Simulation summary

Calculations on cubic KCdF3 (Pm-3m) with PBE yield a ρ of 3.889 g cm⁻³, a mean nearest-neighbor separation of 2.418 Å, an a of 4.465 Å and a mean distance between the potassium site and the 12 closest atoms of 3.158 Å.